## SrAl4O7 in Pmn21, (100) surface, ending in SrO over Al, from the bulk band edges
r2SCAN results
VBM depth below vacuum: 6.59 eV

## K2In2B2P4O16(OH)2 in P-1, (011) surface, ending in O over K, from the bulk band edges
HSE06 results
VBM depth below vacuum: 8.16 eV

## Sn2Se3S in P-1, (100) surface plane, outermost layer 3 Se, subsurface S, from the bulk band edges
HSE06 results
VBM depth below vacuum: 6.58 eV

## Bi2NiGaO6 in R3, (0001) surface plane, outermost layer Bi, subsurface 3 O, from the bulk band edges
r2SCAN results
VBM depth below vacuum: 4.15 eV

## La2Ti2O7 in P21, (10-1) surface, ending in O over O, from the bulk band edges
HSE06 results
VBM depth below vacuum: 6.81 eV

## Lu2Ge2O7 in P41212, (101) surface, ending in O over O, from the bulk band edges
HSE06 results
VBM depth below vacuum: 8.63 eV

## BaZnO2 in P3121, (10-10) surface plane, outermost layer Ba, subsurface O, from the bulk band edges
r2SCAN results
VBM depth below vacuum: 3.22 eV

## α-FeP4 in P21/c, (010) surface, ending in 2 P over Fe, 2 P, 2 P, Fe, 2 P, 2 P and Fe, from the bulk band edges
HSE06 results
VBM depth below vacuum: 5.66 eV